| compound | space group | system | functional | remark | result |
|---|---|---|---|---|---|
| Cu2O(100) with a bridging OH density of 5.6 nm⁻², as a model of the native oxide on Cu | - | reaction O-[C3H9Si]* + HfCl4 → O-HfCl3* + [C3H9Si]Cl at a full inhibitor layer of (dimethylamino)trimethylsilane (bound by SiMe3(NMe2) + H* → SiC3H9* + C2H7N; 2.8 per nm²), less one molecule per cell,, 1.43 nm² supercell | optB88-vdW//r2SCAN+rVV10 | not checked against measurements | ETS − E(separated reactants) 0.63 eV; Ea from the adsorbed state 2.21 eV; reaction energy before product desorption, relative to the separated reactants -0.25 eV; net reaction energy with reactants and products at infinite separation 0.13 eV |
| monoclinic (P21/c) Hf0.5Zr0.5O2 with Gd on 3.12% of the cation sites, Ga on 3.12% of the cation sites and compensating vacancies on 1.56% of the O sites | - | stress-free, one quasi-random Hf15Zr15GdGaO63 cell | LDA | not checked against measurements | energy relative to the polar orthorhombic Pca2_1 phase -34.8 meV per formula unit |
| amorphous gallium-zinc oxide (2:1 Ga:Zn) | - | Ga atom (bonded to 5 O; 3.70 Å from the defect) at interstitial H (charge -1; as a hydroxyl; nearest metals Zn at 2.4 Å, Zn at 2.5 Å, Zn at 2.6 Å, Zn at 2.8 Å and Ga at 2.8 Å) | r2SCAN | such values missed their lab check; a learned potential made the glass; metals trap two of the electrons, and in HSE06 such forms are almost never as stable as charge +1; includes a lasting rearrangement of the glass | gallium-71 quadrupolar coupling C_Q -11.6 MHz; EFG asymmetry parameter η 0.64 |
| one additional F atom incorporated in an amorphous TiSi matrix | - | one simulation cell, energetically preferred site, four Ti atoms at 1.98, 2.12, 2.20 and 2.26 Å, ZPE neglected | PBEsol on rescaled r2SCAN geometries | not checked against measurements; a most stable site has a host atom moved to another place, and a lower one may have been missed; a learned potential made the glass | energy of solution per solute atom at the most favorable site with respect to gas-phase F2 -2.80 eV |
| F⁻ formation via the gas-phase ion-pair process XeF + e → F⁻ + Xe⁺ + e | - | - | PBE0-D3(BJ)//ωB97X-D3(BJ) | not checked against measurements | thermochemical threshold at 0 K 9.16 eV |
| monoclinic hafnium(IV) oxide | - | carbon–carbon complex (CO–CO), charge-state-specific ground-state geometry | DD-r2SCAN | not checked against measurements | minimum principal component of the elastic dipole tensor, charge state +2, Fermi level at the valence band maximum (positive for expansion) 1.6 eV; median eigenvalue of Pij for q = +2 and EF = Ev (positive = lattice expansion) 2.3 eV; elastic dipole tensor, max. principal value (q = +2, EF at VBM, > 0 for expansion) 10.2 eV |
| amorphous Ta2O5 with 4.7 OH per nm² | - | bis(ethylcyclopentadienyl)ruthenium adsorbed on a full inhibitor layer of acetic acid (bound by AcOH + OH* → C2H3O2* + H2O; 3.9 per nm²), 1.27 nm² cell | transition-state theory on rev-vdW-DF2//r2SCAN+rVV10 | not checked against measurements; one patch of a glass that a learned potential made; the slab has a lower form; with estimated vibrations | Arrhenius desorption activation energy of the intact molecule at 250 °C 0.60 eV; log10[k_des,mol (s⁻¹)] at 150 °C 11.1; log10[k_des,mol (s⁻¹)] at 250 °C 12.5 |
| hexagonal TaN (tantalum(III) nitride) | No. 187 | WC-type, uniaxial strain perpendicular to (11-20), lateral lattice parameters fixed | r2SCAN | - | true stress at 1.2% tensile strain 7.77 GPa; true stress at 3% tensile strain 18.4 GPa; true stress at 6% tensile strain 33.7 GPa; true stress at 9% tensile strain 45.7 GPa; true stress at 12% tensile strain 55.0 GPa; true stress at 15% tensile strain 62.0 GPa |
| the gas-phase dissociative electron attachment e⁻ + SiCl3(NMe2) → SiCl2(NMe2) + Cl⁻ | - | - | ωB97M-V//ωB97X-D3(BJ) | not checked against measurements | thermochemical threshold at 0 K 1.22 eV |
| bare, unpassivated (110) RuAl | - | surface Ru atom (bonded to 6 Al and 4 Ru, and to Cl of the adsorbate; 0.1 Å above the adsorbate-free surface's top heavy atom; one of 2 alike) beside intact adsorbed SiMeCl3, adsorbate coverage of 1.00 per nm² | r2SCAN on r2SCAN+rVV10 geometries | at best metastable, as a reacted form is lower | ground-state Bader charge of Ru -1.65 e; Q_Bader of Ru (final state, incl. core-hole charge) -1.48 e |
| Si (elemental silicon) | No. 227 | ordered Ti-for-Si substitution (1 per 16 Si sites), electrically neutral F-43m cell of Si15Ti, shear loading along [11-2] on (111), fully relaxed apart from the imposed shear | r2SCAN | - | true shear stress τ at γ = 19.2% 6.08 GPa; true shear stress τ at γ = 20.1% 6.16 GPa; true shear stress τ at γ = 20.6% 6.20 GPa |
| clean Ru(0001) | - | bis(ethylcyclopentadienyl)ruthenium adsorbed on a full inhibitor layer of butylphosphonic acid (bound by BuPO3H2 → PC4H10O3* + ½ H2; 5.7 per nm²), 1.57 nm² supercell | transition-state theory on rev-vdW-DF2//r2SCAN+rVV10 | not checked against measurements; the reference layer relaxed to a lower form; with estimated vibrations | Arrhenius desorption activation energy of the intact molecule at 250 °C 0.60 eV; log10[k_des,mol (s⁻¹)] at 150 °C 11.1; log10[k_des,mol (s⁻¹)] at 250 °C 12.5 |
| surface dissociation step IrF2* + * → IrF* + F* on Al/Ir-terminated IrAl(110) | - | - | optB88-vdW//rev-vdW-DF2 | this method puts whole depositions too far uphill | reaction energy relative to isolated adsorbed species, without coadsorbate interactions -0.50 eV |
| clean, unfunctionalized surface of amorphous Al2O3 | - | aniline adsorbed, 1.11 nm² surface unit cell, gas-phase pressure of 10 Pa | transition-state theory on ωB97M-V//r2SCAN+rVV10 | not checked against measurements; one patch of a glass that a learned potential made | log10(equilibrium coverage) of the molecularly adsorbed species at 250 °C, as a fraction of sites and with reactions neglected 0.0 |
| α-cristobalite SiO2(101) with 4.9 single silanols per nm² | - | etch step (*O)3SiF + COF2(g) → (*O)2SiF2 + *OCOF (COF2 breaking the Si-O back bond), 1.63 nm² cell | transition-state theory on r2SCAN+rVV10 | this method missed its lab check on barriers | log₁₀ of the barrier-crossing rate (s⁻¹ per free site) from the gas phase at 25 °C and 1 Torr -23.8; log₁₀ of the barrier-crossing rate (s⁻¹ per free site) from the gas phase at 250 °C and 1 Torr -13.3; log₁₀ of the barrier-crossing rate (s⁻¹ per free site) from the gas phase at 600 °C and 1 Torr -7.5; log10 of the elementary-step rate constant in s⁻¹ from the adsorbed state at T = 25 °C -20.2; log10 of the elementary-step rate constant in s⁻¹ from the adsorbed state at T = 250 °C -6.7; log10 of the elementary-step rate constant in s⁻¹ from the adsorbed state at T = 600 °C 0.6 |
| a-InGaZnO (In:Ga:Zn = 2:1:1) | - | Zn atom (bonded to 5 O; 2.65 Å from the defect) at an O vacancy holding one H (charge -1; as H on metal; the missing O was bonded to 2 In and 1 Ga; nearest metals In at 1.9 Å, Ga at 2.1 Å, In at 2.3 Å, Zn at 2.7 Å and Zn at 3.2 Å) | r2SCAN | not checked against measurements; a learned potential made the glass; it may ionize in a larger cell; metals trap two of the electrons, and in HSE06 such forms are almost never as stable as charge +1; without the cell's charged background, about 0.2 eV higher per unit of positive charge; with the core hole its sign may differ | initial-state zinc 1s core-electron binding energy minus its mean value in the film without defects 0.15 eV; initial-state zinc 1s core-electron binding energy minus that of the same atom without the defect -0.01 eV |
| amorphous In-Ga-Zn oxide (In:Ga:Zn = 4:1:1) | - | O atom (neighbours Zn at 1.89 Å (which has 4 O), Zn at 1.96 Å (5 O), In at 1.98 Å (5 O); 2.5 Å from the defect) at an O vacancy holding one H (charge -1; as H on metal; the missing O was bonded to 4 In; nearest metals Ga at 1.7 Å, In at 1.7 Å, In at 1.8 Å, In at 3.2 Å and Zn at 3.6 Å) | r2SCAN | not checked against measurements; a learned potential made the glass; it may ionize in a larger cell; metals trap two of the electrons, and in HSE06 such forms are almost never as stable as charge +1; without the cell's charged background, about 0.2 eV higher per unit of positive charge; with the core hole its sign may differ | initial-state oxygen 1s core-electron binding energy minus its mean value in the film without defects -0.67 eV; initial-state oxygen 1s core-electron binding energy minus that of the same atom without the defect -0.72 eV |
| the gas-phase dissociative ionization e⁻ + SiF2(SH) → SiF2 + SH⁺ + 2 e⁻ | - | - | r2SCAN-D4//ωB97X-D3(BJ) | not checked against measurements | thermochemical threshold at 0 K 12.45 eV |
| rutile titanium(IV) oxide | - | gold on the titanium site (AuTi) | DD-RSH-CAM | a further charge may be stable | highest stable charge state 1 e; lower limit of the stable charge states -3 e |
| bare W(110) | - | ordered monolayer of the amine C18H39N (R-NH2 → RNH2*, R = octadecyl), 3.54 molecules per nm², 1 per cell | r2SCAN+rVV10 on rev-vdW-DF2 geometries | not checked against measurements | monolayer formation energy per molecule from the uncoated substrate and the vapor (negative values favorable) -2.82 eV; Φ_bare 5.02 eV |
| an O vacancy near the interface of ZrO2/SiO2 on Si(001) | - | 2.2 Å into the amorphous SiO2 from interface 1, the upper (001) face of Si against SiO2, at a site bonded to 2 Si, Fermi level at the VBM of Si, against O2 molecules | HSE06 | one site in one model; not converged with the cell's size; not checked against measurements | ΔEf, charge state +2 7.25 eV; ΔEf, charge state +1 6.42 eV |
| model native oxide of Mo: a-MoO3, 4.1 OH nm⁻² | - | MoO2Cl2 adsorbed on a full inhibitor layer of aniline (bound by aniline + OH* → C6H6N* + H2O; 2.7 per nm²), 1.46 nm² supercell | transition-state theory on HSE06-D3(BJ)//r2SCAN+rVV10 | not checked against measurements; one patch of a glass that a learned potential made; with estimated vibrations | Arrhenius desorption activation energy of the intact molecule at 400 °C 0.78 eV; log10[k_des,mol (s⁻¹)] at 250 °C 10.5; log10[k_des,mol (s⁻¹)] at 400 °C 12.2 |
| orthorhombic TiSi2 (titanium disilicide) | No. 70 | slip along [010] on the (001) plane, 2.13 Å gap between the atomic planes sheared past each other, unit cell with b < a < c | RPBE on r2SCAN geometries | not checked against measurements | γus (normal relaxation only) 1839 mJ/m² |
| clean Pt(111) | - | one impact of a neutral 14.3 eV Xe atom, incidence angle 45° from the surface normal, impact parameters 1.08 and 1.87 Å to two top-layer Pt atoms, slab at 0 K, depth measured from the topmost host atom, positive inward | r2SCAN molecular dynamics | one trajectory, not a mean | slab KE at t = 1.3 fs 0.00 eV; slab KE at t = 16.5 fs 0.00 eV; slab KE at t = 30.6 fs 0.00 eV; slab KE at t = 44.8 fs 0.00 eV; slab KE at t = 59 fs 0.01 eV; slab KE at t = 73.9 fs 0.12 eV |